{"compound": "CeTl2Sn", "space_group": "P4/mmm", "method": "r2SCAN meta-GGA", "absorption of a small sphere in water (400 to 700 nm) [μm²/μm³]": 16, "absorption of a small sphere in water (700 to 1350 nm) [μm²/μm³]": 3.6}
{"compound": "YCu4In8", "space_group": "I4/mmm", "method": "r2SCAN meta-GGA", "absorption of a small sphere in water (400 to 700 nm) [μm²/μm³]": 8.6, "absorption of a small sphere in water (700 to 1350 nm) [μm²/μm³]": 2.5}
{"compound": "SrRuPdSn2", "space_group": "P4/nmm", "method": "r2SCAN meta-GGA", "absorption of a small sphere in water (400 to 700 nm) [μm²/μm³]": 26, "absorption of a small sphere in water (700 to 1350 nm) [μm²/μm³]": 5.7}
{"compound": "In₄AgPd₂Ba", "space_group": "R3̄m", "method": "r2SCAN meta-GGA", "absorption of a small sphere in water (400 to 700 nm) [μm²/μm³]": 24, "absorption of a small sphere in water (700 to 1350 nm) [μm²/μm³]": 5.0}
{"compound": "Ag₂Mg₂Sc", "space_group": "Cmmm", "method": "r2SCAN meta-GGA", "absorption of a small sphere in water (400 to 700 nm) [μm²/μm³]": 18, "absorption of a small sphere in water (700 to 1350 nm) [μm²/μm³]": 5.6}
{"compound": "TaNi4Au", "space_group": "F-43m", "method": "r2SCAN meta-GGA", "absorption of a small sphere in water (400 to 700 nm) [μm²/μm³]": 13, "absorption of a small sphere in water (700 to 1350 nm) [μm²/μm³]": 3.4}
{"compound": "Sc5Ni4Ir", "space_group": "P4/mmm", "method": "r2SCAN meta-GGA", "absorption of a small sphere in water (400 to 700 nm) [μm²/μm³]": 21, "absorption of a small sphere in water (700 to 1350 nm) [μm²/μm³]": 7.5}
{"compound": "Y3Pt4Ga7", "space_group": "C2/m", "method": "r2SCAN meta-GGA", "absorption of a small sphere in water (400 to 700 nm) [μm²/μm³]": 18, "absorption of a small sphere in water (700 to 1350 nm) [μm²/μm³]": 4.2}
{"compound": "InAg₂La", "space_group": "Fm3̄m", "method": "r2SCAN meta-GGA", "absorption of a small sphere in water (400 to 700 nm) [μm²/μm³]": 24, "absorption of a small sphere in water (700 to 1350 nm) [μm²/μm³]": 4.3}
{"compound": "Th6Mn23-type Fe₂₃Y₆", "method": "r2SCAN meta-GGA", "absorption of a small sphere in water (400 to 700 nm) [μm²/μm³]": 14, "absorption of a small sphere in water (700 to 1350 nm) [μm²/μm³]": 5.5}
{"compound": "MgAg2Ga", "space_group": "P4/mmm", "method": "r2SCAN meta-GGA", "absorption of a small sphere in water (400 to 700 nm) [μm²/μm³]": 12, "absorption of a small sphere in water (700 to 1350 nm) [μm²/μm³]": 2.9}
{"compound": "Au₂AgCu₂", "space_group": "P4/mbm", "method": "r2SCAN meta-GGA", "absorption of a small sphere in water (400 to 700 nm) [μm²/μm³]": 24, "absorption of a small sphere in water (700 to 1350 nm) [μm²/μm³]": 3.0}
{"compound": "Sc₈GeAs₃Te₄", "space_group": "R3̄m", "method": "r2SCAN meta-GGA", "absorption of a small sphere in water (400 to 700 nm) [μm²/μm³]": 12, "absorption of a small sphere in water (700 to 1350 nm) [μm²/μm³]": 6.9}
{"compound": "PdP3", "space_group": "Im-3", "method": "r2SCAN meta-GGA", "absorption of a small sphere in water (400 to 700 nm) [μm²/μm³]": 12, "absorption of a small sphere in water (700 to 1350 nm) [μm²/μm³]": 4.4}
{"compound": "Ti₃CBi", "space_group": "Cmcm", "method": "r2SCAN meta-GGA", "absorption of a small sphere in water (400 to 700 nm) [μm²/μm³]": 14, "absorption of a small sphere in water (700 to 1350 nm) [μm²/μm³]": 6.0}
{"compound": "LaTiAlGe2", "space_group": "I-4m2", "method": "r2SCAN meta-GGA", "absorption of a small sphere in water (400 to 700 nm) [μm²/μm³]": 13, "absorption of a small sphere in water (700 to 1350 nm) [μm²/μm³]": 4.3}
{"compound": "CuPt₃Ca₂As₄", "space_group": "P4̄m2", "method": "r2SCAN meta-GGA", "absorption of a small sphere in water (400 to 700 nm) [μm²/μm³]": 24, "absorption of a small sphere in water (700 to 1350 nm) [μm²/μm³]": 5.7}
{"compound": "CaCoC", "space_group": "P21/c", "method": "r2SCAN meta-GGA", "absorption of a small sphere in water (400 to 700 nm) [μm²/μm³]": 17, "absorption of a small sphere in water (700 to 1350 nm) [μm²/μm³]": 5.2}
{"compound": "PtTa₂Ti₂", "space_group": "I4/mmm", "method": "r2SCAN meta-GGA", "absorption of a small sphere in water (400 to 700 nm) [μm²/μm³]": 16, "absorption of a small sphere in water (700 to 1350 nm) [μm²/μm³]": 3.6}
{"compound": "Ta2Fe3Si", "space_group": "P63/mmc", "method": "r2SCAN meta-GGA", "absorption of a small sphere in water (400 to 700 nm) [μm²/μm³]": 12, "absorption of a small sphere in water (700 to 1350 nm) [μm²/μm³]": 4.1}
{"compound": "ZnMg₃Sr", "space_group": "P2₁/m", "method": "r2SCAN meta-GGA", "absorption of a small sphere in water (400 to 700 nm) [μm²/μm³]": 16, "absorption of a small sphere in water (700 to 1350 nm) [μm²/μm³]": 3.5}
{"compound": "Zn₂Pt", "space_group": "Pnma", "method": "r2SCAN meta-GGA", "absorption of a small sphere in water (400 to 700 nm) [μm²/μm³]": 23, "absorption of a small sphere in water (700 to 1350 nm) [μm²/μm³]": 3.1}
{"compound": "Ag12ZnSn3", "space_group": "P4/mmm", "method": "r2SCAN meta-GGA", "absorption of a small sphere in water (400 to 700 nm) [μm²/μm³]": 21, "absorption of a small sphere in water (700 to 1350 nm) [μm²/μm³]": 1.7}
{"compound": "NiZr₄C₃", "space_group": "P6₃/mmc", "method": "r2SCAN meta-GGA", "absorption of a small sphere in water (400 to 700 nm) [μm²/μm³]": 15, "absorption of a small sphere in water (700 to 1350 nm) [μm²/μm³]": 4.0}
{"compound": "CuGaTiTe3", "space_group": "P21/m", "method": "r2SCAN+rVV10", "absorption of a small sphere in water (400 to 700 nm) [μm²/μm³]": 13, "absorption of a small sphere in water (700 to 1350 nm) [μm²/μm³]": 3.2}
{"compound": "Al₈Zr₃Hf", "space_group": "R3m", "method": "r2SCAN meta-GGA", "absorption of a small sphere in water (400 to 700 nm) [μm²/μm³]": 11, "absorption of a small sphere in water (700 to 1350 nm) [μm²/μm³]": 3.5}
{"compound": "Bi₄ZrScCa₂", "space_group": "P2/m", "method": "r2SCAN+rVV10", "absorption of a small sphere in water (400 to 700 nm) [μm²/μm³]": 15, "absorption of a small sphere in water (700 to 1350 nm) [μm²/μm³]": 7.2}
{"compound": "YNb2Ir2", "space_group": "I4/mmm", "method": "r2SCAN meta-GGA", "absorption of a small sphere in water (400 to 700 nm) [μm²/μm³]": 12, "absorption of a small sphere in water (700 to 1350 nm) [μm²/μm³]": 6.7}
{"compound": "AuRh₂Ba₅", "space_group": "I4/mcm", "method": "r2SCAN meta-GGA", "absorption of a small sphere in water (400 to 700 nm) [μm²/μm³]": 22, "absorption of a small sphere in water (700 to 1350 nm) [μm²/μm³]": 6.5}
{"compound": "RhRu₃", "space_group": "Pmm2", "method": "r2SCAN meta-GGA", "absorption of a small sphere in water (400 to 700 nm) [μm²/μm³]": 5.5, "absorption of a small sphere in water (700 to 1350 nm) [μm²/μm³]": 2.5}
{"compound": "In₂AgY", "space_group": "I4/mmm", "method": "r2SCAN meta-GGA", "absorption of a small sphere in water (400 to 700 nm) [μm²/μm³]": 15, "absorption of a small sphere in water (700 to 1350 nm) [μm²/μm³]": 4.0}
{"compound": "Ga₆Cu₄Ca", "space_group": "P6̄m2", "method": "r2SCAN meta-GGA", "absorption of a small sphere in water (400 to 700 nm) [μm²/μm³]": 11, "absorption of a small sphere in water (700 to 1350 nm) [μm²/μm³]": 2.6}